First-principles data

When Zn4AsPI2 (I-4) is calculated with HSEsol, the theoretical direct band gap is 2.46 eV, the theoretical band gap including spin-orbit coupling is 2.27 eV, the ρ is 4.98 g cm⁻³ and the formation energy with respect to competing phases is 1 meV atom⁻¹.

We ran HSE06 on RbPb2AuO4 (P4mm) and found that its theoretical direct band gap is 2.76 eV and its ρ is 5.74 g cm⁻³.

When Na2SiN2 (Ibam) is calculated with HSE06, the theoretical direct band gap is 3.87 eV and the ρ is 2.73 g cm⁻³.

We ran r2SCAN+rVV10 on rubidium niobate (RbNbO3) (P4mm) and found that its theoretical direct band gap is 2.82 eV.

When Cs2ThF6 (P-3) is calculated with HSE06, the theoretical direct band gap is 8.53 eV and the ρ is 4.80 g cm⁻³.

When YAuO2(SeO4) (P-1) is calculated with HSE06, the theoretical direct band gap is 3.44 eV.

When Li3CuO2 (Cmme) is calculated with r2SCANh, the theoretical direct band gap is 2.75 eV, the ρ is 3.57 g cm⁻³ and the formation energy with respect to competing phases is 56 meV atom⁻¹.

We ran r2SCAN+rVV10 on KGaTe2 (I4/mcm) and found that its theoretical direct band gap is 1.17 eV.

When Mn2FeO6 (P3) is calculated with r2SCAN+U, the theoretical direct band gap is 1.03 eV.

When Ra4TiSi3O12 (P1) is calculated with HSE06, the theoretical direct band gap is 5.55 eV, the ρ is 5.78 g cm⁻³ and the formation energy with respect to competing phases is 18 meV atom⁻¹.

We ran r2SCANh on Li3TlO2 (C2/m) and found that its theoretical direct band gap is 2.33 eV, its ρ is 5.71 g cm⁻³ and its formation energy with respect to competing phases is 23 meV atom⁻¹.

We ran HSE06 on CaYCuS3 (Cmcm) and found that its theoretical direct band gap is 2.13 eV, its ρ is 3.89 g cm⁻³ and its formation energy with respect to competing phases is 51 meV atom⁻¹.

When As2Se2S (Cmc21) is calculated with HSE06+D3, the theoretical direct band gap is 2.01 eV, the ρ is 4.54 g cm⁻³ and the formation energy with respect to competing phases is 46 meV atom⁻¹.

We ran r2SCAN+U on FeThI4Cl2 (C2/c) and found that its theoretical direct band gap is 2.70 eV.

We ran HSE06 on TlHgF3 (P63mc) and found that its theoretical direct band gap is 3.58 eV, its ρ is 6.29 g cm⁻³ and its formation energy with respect to competing phases is 82 meV atom⁻¹.

We ran HSE06 on rubidium lead fluoride (RbPbF3) (R3c) and found that its theoretical direct band gap is 5.65 eV.

We ran HSE06 on HfSeS (P-3m1) and found that its theoretical direct band gap is 2.41 eV.

We ran r2SCAN+U on Na2La2V3O10 (I4/mmm) and found that its theoretical direct band gap is 0.97 eV.

When SnICl (Pnma) is calculated with HSE06, the theoretical direct band gap is 3.28 eV.

We ran HSE06 on Sr(OCN)2 (Fdd2) and found that its theoretical direct band gap is 6.43 eV.

We ran r2SCAN on Ba4SnTeS4 (P21/m) and found that its theoretical direct band gap is 0.74 eV.

When WSCl (F-43m) is calculated with HSE06, the theoretical direct band gap is 1.93 eV.

We ran HSE06 on Nb3TeI4Cl3 (P3m1) and found that its theoretical direct band gap is 1.57 eV.

When LaMgSnI (P-3m1) is calculated with HSE06, the theoretical direct band gap is 1.35 eV.

We ran r2SCAN+rVV10 on cesium tetraiodoaluminate (CsAlI4) (Pnma) and found that its theoretical direct band gap is 3.68 eV.

When Ba4Mn3N6 (Pbcn) is calculated with r2SCAN, the theoretical direct band gap is 0.67 eV.

When LiGa2Br6Cl (P21) is calculated with r2SCAN+rVV10, the theoretical direct band gap is 3.78 eV.

When RbF3 (R-3m) is calculated with B3LYP, the theoretical direct band gap is 4.77 eV and the ρ is 2.32 g cm⁻³.

We ran r2SCAN+U on KFe3O5 (R32) and found that its theoretical direct band gap is 2.47 eV.

We ran HSE06 on Y(OH)2F (Pmmn) and found that its theoretical direct band gap is 6.76 eV.

As measured, K2GeF6 (P-3m1) has a density of 3.32 g/cm³. When potassium fluorogermanate (K2GeF6) (P-3m1) is calculated with HSE06, the theoretical direct band gap is 8.65 eV, the ρ is 3.32 g cm⁻³ and the formation energy with respect to competing phases is -57 meV atom⁻¹.

When Hg3S2F2 (I213) is calculated with HSE06, the theoretical direct band gap is 3.38 eV.